First-principles data

Compound, Space group, System, Functional, Result
Cu, Fm3̄m, "indium impurity atom on the (111) facet, unreconstructed stepped (332) slab, type-B close-packed step edge with a triangular microfacet, terraces 11.7 Å across, terrace-adsorbed In in the fcc hollow position, 7.6 Å of step per adatom", DFT (PBEsol), height above the unrelaxed terrace 2.15 Å; shortest In-Cu distance 2.65 Å
Pt, Fm3̄m, "atomic H_ads on the (111) face, stepped (557) face without reconstruction, close-packed A ledges with square microfacets, 13.6 Å terrace width, one H adatom per 8.3 Å of ledge, occupying an fcc hollow midway between ledges and binding 3 terrace Pt atoms", DFT (PBEsol), height above the unrelaxed terrace 0.95 Å; shortest H-Pt distance 1.84 Å
Ag, Fm3̄m, "atomic Cl_ads on the (111) face, Cl at the terrace center, 2-fold coordinated to terrace Ag, on the unreconstructed stepped (557) surface with 14.1 Å wide terraces and A steps (close-packed, square microfacet), 1 Cl per 8.6 Å of step length", DFT (PBEsol), height above the unrelaxed terrace 2.02 Å; shortest Cl-Ag distance 2.52 Å
Mo, Im3̄m, "atomic Cl_ads on the (110) face, unreconstructed vicinal (5 4 1̄) surface, steps along [11̄1], terrace width 11.5 Å, one Cl per 8.1 Å of step length, Cl at a mid-terrace site coordinated to 3 terrace Mo", DFT (PBEsol), height above the unrelaxed terrace 1.82 Å; shortest Cl-Mo distance 2.47 Å
Ni, Fm3̄m, "cadmium impurity atom on the (100) facet, stepped (9 1̄ 1) surface without reconstruction, 11.0 Å terraces, steps parallel to [011], one first-layer Ni at the terrace center replaced by Cd for every 7.3 Å of step", DFT (PBEsol), height above the unrelaxed terrace 0.54 Å; shortest Cd-Ni distance 2.58 Å
Ru, P6₃/mmc, "gold impurity atom on the (0001) facet, (011̄9) vicinal, no reconstruction, terraces averaging 10.5 Å in width separated by alternating A- and B-type steps, for the close-packed A-step with a square microfacet, coverage of one Au per 8.1 Å of step, Au adatom in a threefold hcp hollow of the terrace", DFT (PBEsol), height above the unrelaxed terrace 2.10 Å; shortest Au-Ru distance 2.66 Å
W, Im3̄m, "copper impurity atom on the (110) facet, stepped (5 4 1̄) surface without reconstruction, 11.6 Å terraces, steps parallel to [11̄1], one first-layer W at the terrace center replaced by Cu for every 8.2 Å of step", DFT (PBEsol), height above the unrelaxed terrace -0.12 Å; shortest Cu-W distance 2.66 Å